crystal; case; method; remark; energy of the transition state less that on the clean surface, both relative to the gas [eV]
the reaction Si2H6* → SiH3SiH2* + H* on Si-terminated tetragonal MoSi2(112) precovered with 19.4 Mo per nm²; 1.24 nm² cell; r²SCAN+rVV10//rev-vdW-DF2; "the same calculation in rev-vdW-DF2 missed its lab check on clean surfaces' barriers; the surface itself rearranges; the layer rearranges into a lower form than its reference; only an estimate, as no saddle converged; it binds differently on the clean surface"; -3.53
decomposition of surface-bound HCOOH to surface-bound HCOO and H on Rh(111) with 6.0 coadsorbed CO per nm²; 1.01 nm² of surface per periodic cell; RPBE//rev-vdW-DF2; the clean surface's value is doubtful; 0.18
the reaction CH3CH2OH* → CH2CH2OH* + H* on Mo(110) precovered with 5.3 Br per nm²; 1.12 nm² cell; r²SCAN+rVV10//rev-vdW-DF2; the same calculation in rev-vdW-DF2 missed its lab check on clean surfaces' barriers; 0.56
the reaction AlH3(N(CH3)3)* → AlH2(N(CH3)3)* + H* on Al/Ni-terminated NiAl(110) precovered with 1.2 acac per nm²; 1.64 nm² cell, acac: acetylacetonate; RPBE//rev-vdW-DF2; the clean surface's cell may differ in width; 0.23
the reaction Ru(EtCp)2* → Ru(cyclo[C(CHCH3)CHCHCHCH])(EtCp)* + H* on Ru(0001) precovered with 7.5 NH per nm²; 1.59 nm² cell; optB88-vdW//rev-vdW-DF2; "the same calculation in rev-vdW-DF2 missed its lab check on clean surfaces' barriers; it binds differently on the clean surface"; 0.96
loss of one H atom from adsorbed CH3C(O)O to the Ir(111) surface, leaving CH2C(O)O* and H*, at an oxygen precoverage of 9.7 atoms per nm²; 1.03 nm² of surface per periodic cell; rev-vdW-DF2; "this method missed its lab check on clean surfaces' barriers; the barrier may be too high, as the path starts above the reactants' lowest state; the layer rearranges into a higher form than its reference, and a lower one may exist; the search may have missed a lower arrangement of the layer"; 1.41
the reaction Cu(acac)2* → Cu(CH3C(O)CHC(CH2)O)(acac)* + H* on Al-terminated θ-CuAl2(001) precovered with 15.9 Al per nm²; 1.83 nm² cell, acac: acetylacetonate; rev-vdW-DF2; "this method missed its lab check on clean surfaces' barriers; the clean surface was searched harder than the layer"; 0.46
reaction Ni(CH2CHCH2)(Cp)* → Ni(Cp)* + CH2CHCH2* on Ni/Si-terminated NiSi(111) precovered with 2.6 Si per nm²; 1.16 nm² of surface per periodic cell; r²SCAN+rVV10//rev-vdW-DF2; "the same calculation in rev-vdW-DF2 missed its lab check on clean surfaces' barriers; the clean surface was searched harder than the layer"; -0.01
reaction C6H6* → cyclo[CCHCHCHCHCH]* + H* on Si-terminated C54-TiSi2(111) precovered with 18.4 Si per nm²; 1.36 nm² of surface per periodic cell; rev-vdW-DF2; "this method missed its lab check on clean surfaces' barriers; the surface itself rearranges; the layer rearranges into a lower form than its reference; the layer is metastable; only an estimate, as no saddle converged; it binds differently on the clean surface"; -0.67
reaction CoCl* + H* → Co* + HCl* on Si-terminated CoSi2(111) precovered with 8.1 Cl per nm²; 1.12 nm² of surface per periodic cell; rev-vdW-DF2; "this method missed its lab check on clean surfaces' barriers; the layer rearranges into a higher form than its reference, and a lower one may exist; only an estimate, as no saddle converged"; 2.42